Simulation summary

Calculations on EtOH adsorbed on GaN(0001), with three F for every four top Ga atoms (molecular adsorbate, areal density 0.95 nm⁻²) with r2SCAN+rVV10 (remark: the slab has an unscreened polarization field; a bond of the surface opens) yield a shortest O(adsorbate)-Ga(surface) bond length of 1.91 Å, a shortest H-bond distance r(H···F), adsorbate O-H donor of 1.62 Å, a largest Δr(C–O) upon adsorption of 0.053 Å, a largest Δr(O–H) upon adsorption of 0.034 Å and a largest Δr(C–H) upon adsorption of -0.014 Å.